1. NiAs-type TiSe in P63/mmc, -1% biaxial strain in the (11-20) plane: DFT (r2SCAN) (remark: without LO-TO splitting) highest phonon wavenumber at q = 0 (without LO–TO splitting) 273 cm^-1
2. rhombohedral HfMgO6Sc2 in #148: DFT (PBEsol) (remark: doubtful) orientationally averaged effective hole mass (harmonic average) 2.900 m0
3. tetragonal CuPt3 in #139: EAM (force field) (remark: without LO-TO splitting) highest phonon wavenumber at q = 0 (without LO–TO splitting) 200 cm^-1
4. triclinic Ag2GaInSeTe3 in #1: DFT (PBEsol) volume per atom 30 Å^3/atom
5. orthorhombic CNb2Si in #44: PET-MAD-S 1.6 (machine-learned potential) isotropic shear modulus μ (Hill approximation) 111.2 GPa, Hill-averaged Young's modulus 284.1 GPa, Hill-averaged Poisson ratio 0.277, polycrystalline P-wave velocity 7.132 km s⁻¹, speed of sound (shear waves, polycrystal) 3.959 km s⁻¹, Debye temperature (elastic) 555.2 K
6. orthorhombic Au2Mn in #71, using the MnPt2 cell parameters: hybrid DFT (HSE06) lowest zone-center optical phonon frequency (negative if imaginary) 94.83 cm^-1
7. orthorhombic Cs2O4PTl in #44: DD-r2SCANH theoretical E_g^dir 6.729 eV
8. trigonal S7SeTi2W2 in #156, (0001) biaxial strain, ε_∥ = +3%, ε_⊥ = 0: OFR2 electronic DOS in a window of about ±0.4 eV centered on the Fermi energy 0.307 states/eV per atom
9. monoclinic Hg3Se2Te in #8: PET-OMAD-S+D3(BJ) (machine-learned potential) volume per atom 30 Å^3/atom
10. orthorhombic B3GaTi2 in #44: r2SCAN+D3(BJ) (remark: doubtful: the cell and its end members may not have kept one structure) mixing enthalpy with respect to P6/mmm TiB2 and P6/mmm TiGa2 321.1 meV/atom
11. monoclinic NiO4Pt in #12: SCAN+rVV10 effective mass of electrons 1.01 m0
12. monoclinic GeHf2S4Se2 in #8, uniaxially strained by -1.5% along [010]: HSE06+D3(BJ) theoretical E_g 0.8 eV